| Compound | Case | Method | Remark | Adsorbed-product state energy with respect to the isolated reactants [eV] |
|---|---|---|---|---|
| a-Si₃N₄ with 4.3 NH₂/nm² and 4.3 NH/nm² | reaction [C4H7O]H* + RuO4 → [C4H7O]ORuO2(OH)* at a full inhibitor layer of butanal (bound by butanal → C4H8O*; 0.9 per nm²), 1.16 nm² surface unit cell | HSE06-D3(BJ)//r²SCAN+rVV10 | not checked against measurements; its edge-sharing tetrahedra may be unusually reactive; one patch of a glass that a learned potential made; the slab has a lower form | -2.75 |